Computed values

- La2OS2 (Ibam, #72), substitutional Se impurity at the O site, 1-in-6 replacement: HSE06 (remark: doubtful: it includes the strain energy of another functional's geometry) substitution energy 4.8 eV
- Ti5Zn2Ga5 (C2/m): r2SCAN lattice constant a 13.65 Å, lattice constant b 4.082 Å, lattice constant c 8.510 Å, β of the conventional cell 128.1 °
- TlGeF2Br (P-1), neutral Br vacancy, 30-atom cell: HSE06 computed widest gap near the Fermi level 2.254 eV, computed gap between filled and empty levels 1.232 eV, net spin moment of the cell 1 μB, largest spin moment on one atom 0.119 μB
- Mn5NiS8 (I-4m2, #119): HSE06 density of states within about 0.4 eV of the Fermi level 0.264 states/eV per atom, spin polarisation near the Fermi level 97.28 %, largest spin moment on one atom 3.933 μB
- Mo2As3 (P21/m, #11), (001)-oriented surface, slab thickness = 8.6 Å: r2SCAN surface energy 1.4 J/m2
- Ru4RhAl5, (110)-oriented film, approximately 9 Å thick, {310} in cubic notation, with gallium replacing the outermost aluminum: rev-vdW-DF2 work function 4.5 eV
- ordered Pt2Al1.5In1.5 (Cm, #8): PET-OMat-S (machine-learned potential) bulk modulus 126 GPa
- Ag8Sn (I4/mmm, #139): SevenNet-l3i5 (machine-learned potential) elastic constant C44 16.65 GPa, highest zone-centre vibration of the computed cell 130.5 cm⁻¹, Poisson's ratio (Hill average) 0.419, longitudinal speed of sound in a polycrystal 3.245 km/s, transverse speed of sound in a polycrystal 1.211 km/s, elastic Debye temperature 154.1 K
- ordered InP0.125As0.875 (Cm, #8), substitutional Pb impurity at the In site (site 5 of 8), 1-in-16 replacement: r2SCAN substitution energy 1.4 eV
- TaAu (P4/mmm, #123), (101)-oriented surface, slab thickness = 11.8 Å: rMS-RPBEl density of states within about 0.2 eV of the Fermi level 0.716 states/eV per atom
- NiCuAl (Cmcm), (001) surface, 5.7 Å film: PBEsol surface energy 2.1 J/m2
- tetradymite-type Bi2Te2Se (R-3m, #166), substitutional Re impurity at the Bi site, 1-in-14 replacement: HSE06 (remark: doubtful: the k-mesh, or the interpolation on it, may be too coarse) computed widest gap near the Fermi level 0.334 eV [measured: undoped Bi2Te2Se (R-3m): band gap = 0.29 eV (maximum of Bi2Te3-Bi2Se3 solid solutions, near this composition)]
- Zr6GaBi (Pm-3, #200), substitutional Sc impurity at the Zr site, 1-in-24 replacement: PBEsol density of states within about 0.4 eV of the Fermi level 1.188 states/eV per atom
- ordered Cs0.5Na2.5Bi (P3m1, #156), (11-20)-oriented surface, slab thickness = 5.4 Å: LDA (remark: doubtful: it includes the strain energy of another functional's geometry) surface energy 0.3 J/m2
- CdSnZnO3 (P21/m, #11): HSE06 computed band gap 1.7 eV
- GaAlSeS (P3m1), sheet, 1 layer: r2SCAN (remark: doubtful: it includes the strain energy of another functional's geometry) formation energy -0.9 eV/atom